Calculated properties

crystal & space group & functional & result \\
\hline
rock-salt RbH & Fm-3m & PET-OMAD-S (machine-learned potential) & Hill shear modulus 9.05 GPa; aggregate Young's modulus Y (VRH) 22.69 GPa; elastic stiffness constant C$_{11}$ 30.86 GPa; elastic stiffness constant C$_{12}$ 7.51 GPa; elastic stiffness constant C$_{44}$ 7.63 GPa; highest Gamma-point phonon wavenumber of the calculated cell 697.1 1/cm \\
HfTaNbC$_3$ & No. 107 & PET-OMAD-S (machine-learned potential) & Hill shear modulus 160.0 GPa; aggregate Young's modulus Y (VRH) 400.6 GPa; elastic stiffness constant C$_{11}$ 474.4 GPa; elastic stiffness constant C$_{12}$ 227.6 GPa; elastic stiffness constant C$_{13}$ 105.4 GPa; elastic stiffness constant C$_{33}$ 599.4 GPa \\